Simulation summary

Crystal	Space group	Method	Remark	Formation energy [eV per atom]
NiLa5Te2	No. 55	PET-OMat-S (machine-learned potential)	-	-0.87
Ba2CdP2	Ibam	DFT-r2SCAN	-	-1.03
GeSc2Te4	No. 119	DFT (LDA)	doubtful: it includes the strain energy of another functional's geometry	-0.80
Sn4Pd2La3	No. 12	DFT-PBEsol	-	-0.87
beta-Mn-type Al2Mo3C	-	PET-OMAD-S (machine-learned potential)	-	-0.21
Pt4Pd3Sb	I4/mmm	DFT-PBEsol	-	-0.16
Ti3WIr2	P4/mmm	rev-vdW-DF2	doubtful: it includes the strain energy of another functional's geometry	-0.62
Sr6Al3GaAs8	P1	DFT-PBEsol	-	-0.94